Simulation summary

formula & space group & theory & bulk modulus [GPa] \\
\hline
monoclinic Fe$_{5}$Co$_{4}$Ge & C2/m, No. 12 & r2SCAN meta-GGA & 184 \\
monoclinic GeSi$_{2}$O$_{6}$ & C2/c, No. 15 & r2SCAN meta-GGA & 25 \\